Calculated properties

| Formula | Space group | Theory | Lowest optical phonon at the zone centre (negative if imaginary) [cm⁻¹] | Mean lattice thermal conductivity at 300 K [W/(m K)] | Lattice thermal conductivity across the c axis at 300 K [W/(m K)] | Lattice thermal conductivity along the c axis at 300 K [W/(m K)] | Mean lattice thermal conductivity at 300 K with a single isotope of each element [W/(m K)] |
|---|---|---|---|---|---|---|---|
| Mg2SeTe | R3m | DFT (PBEsol) | 44.12 | 9.076 | 9.819 | 7.589 | 9.447 |